Computed values

When the Be–Mg complex (Be_Ga–Mg_Ga) in gallium nitride (charge -1, spin 1/2, about C1 symmetry, nucleus: Ga with 4 N at 1.94 to 1.96 Å, 3.43 Å from the atom with the most spin) is calculated with PBEsol on HSE06 geometries (remark: the isotropic part lacks core polarization), the isotropic hf interaction constant a of ⁶⁹Ga is -23.3 MHz and the Ga-69 dipolar hyperfine constant A_dip (A∥ = A_iso + 2A_dip) is 0.66 MHz.